DFT results

We ran r²SCAN+rVV10 on Ba3SnP3 (P21/c) and found that its D<sub>calc</sub> is 4.70 g/cm^3, its formation energy ΔE<sub>cp</sub> relative to the most competing phases is -12 meV/atom and its crystal binding energy relative to isolated atoms is 4.09 eV per atom.
When LuFe<sub>6</sub>Sn<sub>6</sub> (P6/mmm, #191) is calculated with PBEsol, the D<sub>calc</sub> is 9.50 g/cm^3, the formation energy ΔE<sub>cp</sub> relative to the most competing phases is 16 meV/atom and the DOS at E<sub>F</sub> is 0.55 per eV per atom.
When Sr<sub>2</sub>Ga (C2/m, #12) is calculated with r²SCAN+rVV10, the D<sub>calc</sub> is 3.44 g/cm^3, the formation energy ΔE<sub>cp</sub> relative to the most competing phases is 8 meV/atom, the crystal binding energy relative to isolated atoms is 2.64 eV per atom and the DOS at E<sub>F</sub> is 0.50 per eV per atom.
We ran r2SCAN on TlTiWO5F (Ima2) and found that its D<sub>calc</sub> is 6.52 g/cm^3, its formation energy ΔE<sub>cp</sub> relative to the most competing phases is 22 meV/atom and its crystal binding energy relative to isolated atoms is 5.88 eV per atom.
When ICl (P21/c) is calculated with r²SCAN+rVV10, the D<sub>calc</sub> is 4.02 g/cm^3, the formation energy ΔE<sub>cp</sub> relative to the most competing phases is -5 meV/atom and the crystal binding energy relative to isolated atoms is 1.61 eV per atom. As measured, it has a density of 3.86 g/cm³ (293 K, approximate).
When perovskite YVO<sub>3</sub> (Pnma, #62) is calculated with r2SCAN, the D<sub>calc</sub> is 5.56 g/cm^3, the formation energy ΔE<sub>cp</sub> relative to the most competing phases is -41 meV/atom and the crystal binding energy relative to isolated atoms is 6.77 eV per atom.
When SmGeO (R-3m, #166) is calculated with r2SCAN, the D<sub>calc</sub> is 7.01 g/cm^3 and the formation energy ΔE<sub>cp</sub> relative to the most competing phases is -49 meV/atom.
When Y<sub>2</sub>Ir<sub>5</sub>B<sub>4</sub> (Fmmm, #69) is calculated with r2SCAN, the D<sub>calc</sub> is 12.97 g/cm^3, the formation energy ΔE<sub>cp</sub> relative to the most competing phases is -7 meV/atom, the crystal binding energy relative to isolated atoms is 7.06 eV per atom and the DOS at E<sub>F</sub> is 0.28 per eV per atom.
We ran r2SCAN on AgAlTeS (I212121) and found that its D<sub>calc</sub> is 4.77 g/cm^3, its formation energy ΔE<sub>cp</sub> relative to the most competing phases is 54 meV/atom and its crystal binding energy relative to isolated atoms is 3.55 eV per atom.
When Co<sub>4</sub>Al (I4/m, #87) is calculated with r2SCAN, the D<sub>calc</sub> is 7.69 g/cm^3, the formation energy ΔE<sub>cp</sub> relative to the most competing phases is 91 meV/atom, the crystal binding energy relative to isolated atoms is 4.62 eV per atom and the DOS at E<sub>F</sub> is 0.63 per eV per atom.
When CuHg<sub>2</sub>GaS<sub>4</sub> (I-42m, #121) is calculated with r²SCAN+rVV10, the D<sub>calc</sub> is 6.33 g/cm^3, the formation energy ΔE<sub>cp</sub> relative to the most competing phases is 37 meV/atom and the crystal binding energy relative to isolated atoms is 3.06 eV per atom.
We ran r²SCAN+rVV10 on CoP2 (P21/c) and found that its D<sub>calc</sub> is 5.21 g/cm^3, its formation energy ΔE<sub>cp</sub> relative to the most competing phases is -15 meV/atom and its crystal binding energy relative to isolated atoms is 4.57 eV per atom. In the lab, it shows a density of 5.08 g/cm³ (monoclinic, 300 K).